DFT results

At the r2SCAN+rVV10 level, KHfH$_2$Cl$_8$ [P$\bar{1}$] shows a magnetisation of 0.037 T.

According to r2SCAN shifted to the HSE06 gap with spin–orbit coupling, Sr$_2$ZnBi$_2$ [Pbcm] has a calculated onset above band gap of 0.02 eV, an onset of direct absorption at 10 per μm of 1.32 eV, a direct absorption at 589 nm of 44 per μm and an efficiency of an ideal solar cell 0.5 μm thick by direct absorption of 3.1 %.